First-principles data

r2SCAN+rVV10 run on TiCd₁₄Se₁₆ (Pma2), Cuᵢ finished: ΔV on adding one Cu atom = 6.6 Å3, change in total magnetic moment of the cell on adding one Cu atom = 0.98 μ_B
DFT-r2SCAN run on LaInN2 (Pnma), interstitial Cu finished: ΔV on adding one Cu atom = 25.1 Å3, change in total magnetic moment of the cell on adding one Cu atom = 0.00 μ_B
r2SCAN+rVV10 run on ZrIn₄S₈ (R3m), Cuᵢ finished: ΔV on adding one Cu atom = 6.6 Å3, change in total magnetic moment of the cell on adding one Cu atom = 0.00 μ_B
DFT-r2SCAN run on Mo₂V₂O₁₁ (P-1), Cuᵢ finished: ΔV on adding one Cu atom = 4.4 Å3, change in total magnetic moment of the cell on adding one Cu atom = 1 μ_B
DFT-r2SCAN run on CrIn₂₈Mg₃N₃₂ (P3m1), Cuᵢ finished: ΔV on adding one Cu atom = 7.0 Å3, change in total magnetic moment of the cell on adding one Cu atom = 0.89 μ_B
r2SCAN+rVV10 run on HgPbLi₂Te₄ (I-42m), Cuᵢ (remark: with one Li atom pushed out of its site) finished: ΔV on adding one Cu atom = 5.7 Å3
r2SCAN+rVV10 run on MgCdTeSe (R3m), interstitial Cu finished: ΔV on adding one Cu atom = 9.6 Å3, change in total magnetic moment of the cell on adding one Cu atom = 0.00 μ_B
DFT-r2SCAN run on WIn₁₈N₂₀ (P2₁/m), Cuᵢ finished: ΔV on adding one Cu atom = 2.9 Å3, change in total magnetic moment of the cell on adding one Cu atom = 0.00 μ_B
r2SCAN+rVV10 run on mercury telluride (HgTe) (P3₂21), Cuᵢ finished: ΔV on adding one Cu atom = -4.8 Å3, change in total magnetic moment of the cell on adding one Cu atom = 0.00 μ_B
r2SCAN+rVV10 run on TiInSc₇Mg₂Te₁₄Se₂ (R3m), Cuᵢ (remark: in a cell of 27 atoms) finished: ΔV on adding one Cu atom = 1.3 Å3
DFT-r2SCAN run on CrIn₃₆Mg₃N₄₀ (Pm), Cuᵢ finished: ΔV on adding one Cu atom = 8.8 Å3, change in total magnetic moment of the cell on adding one Cu atom = 0.87 μ_B
DFT-r2SCAN run on Ti₁₀Mg₇N₁₈ (C2), Cuᵢ finished: ΔV on adding one Cu atom = 0.2 Å3, change in total magnetic moment of the cell on adding one Cu atom = 0.00 μ_B
DFT-r2SCAN run on Pb3Ge2O10 (C2/m), interstitial Cu finished: ΔV on adding one Cu atom = 22.5 Å3, change in total magnetic moment of the cell on adding one Cu atom = 0.98 μ_B
r2SCAN+rVV10 run on Cd2SnSe4 (I-4), interstitial Cu finished: ΔV on adding one Cu atom = 20.6 Å3, change in total magnetic moment of the cell on adding one Cu atom = 0.00 μ_B
r2SCAN+rVV10 run on Zr₂Sc₆Mg₃Te₁₄Se₂ (R3m), Cuᵢ (remark: in a cell of 27 atoms) finished: ΔV on adding one Cu atom = -2.6 Å3
DFT-r2SCAN run on Cr₄Gd₄SiO₂₀ (I4₁/amd), Cuᵢ finished: ΔV on adding one Cu atom = -1.2 Å3
r2SCAN+rVV10 run on Rb2Hf3Te7 (P63/m), interstitial Cu finished: ΔV on adding one Cu atom = 0.6 Å3, change in total magnetic moment of the cell on adding one Cu atom = 0.00 μ_B
r2SCAN+rVV10 run on Cd19Te15Se4 (P3), interstitial Cu finished: ΔV on adding one Cu atom = 27.0 Å3, change in total magnetic moment of the cell on adding one Cu atom = 0.00 μ_B
DFT-r2SCAN run on MoWO₆ (P2₁), Cuᵢ finished: ΔV on adding one Cu atom = -10.5 Å3, change in total magnetic moment of the cell on adding one Cu atom = 0.00 μ_B
DFT-r2SCAN run on VCrAl₃SiO₁₂ (P-1), Cuᵢ finished: ΔV on adding one Cu atom = 1.2 Å3, change in total magnetic moment of the cell on adding one Cu atom = 2.66 μ_B